1. Rb2KCd7TlIn3Sb13 in Cm, temperature: 300: r2SCAN+rVV10 maximum directional lattice thermal conductivity at 300 K from the Boltzmann transport equation with r2SCAN 0.33 W/(m K), average lattice thermal conductivity κL at 300 K without isotope scattering (Boltzmann transport equation, r2SCAN) 0.31 W/(m K), relative weight of four-phonon processes in the scattering of heat-conducting phonons at 300 K (r2SCAN Boltzmann transport) 21.0 %, thermal-conductivity-weighted median phonon mean free path at 300 K from r2SCAN BTE calculations 4.7 nm, κ_lat along the a axis at 300 K from the phonon Boltzmann equation in r2SCAN 0.30 W/(m K), lattice thermal cond. κ_latt ∥ b (T = 300 K, r2SCAN, Boltzmann eq.) 0.33 W/(m K)
2. ScO in P63/mmc: r2SCAN average volume per atom 11 A^3/atom
3. NaAl3(N3)N3 in Pmn21: r2SCAN+rVV10 average volume per atom 11 A^3/atom
4. ordered ZnSe0.5S0.5 in R3m: r2SCAN calculated density 4.75 g/cc, decomposition energy ΔEd (compound minus competing phases) 13 meV atom⁻¹, crystal binding energy relative to isolated atoms 3.01 eV atom⁻¹